Formula; Symmetry; Case; Method; Remark; Electron effective mass [electron masses]
Hf7Zn2O16; R-3; -; r2SCAN; -; 0.53
CdZnSr4Si4O2S12; P-4; -; r2SCAN; -; 0.40
K3NbSe2Te2; Fmm2; -; optB88-vdW; -; 0.88
Ruddlesden-Popper strontium orthotitanate; -; +3% uniaxial strain along [110]; PBEsol; doubtful; 0.61